(101) surface of α-cristobalite SiO$_2$ with 4.9 F/nm², ligand transfer F* + Al(C2H5)3 → C2H5* + AlF(C2H5)2, which hands C2H5 to a top Si atom (originally bonded to 3 O and 1 F), 1.63 nm² cell | r2SCAN+rVV10 | transition-state Bader charge of the reacting Si atom 3.29 e | transition-state Bader charge of the reacting F atom -0.93 e | transition-state Bader charge of the reacting Al atom 2.40 e | transition-state Bader charge of the reacting C atom -0.70 e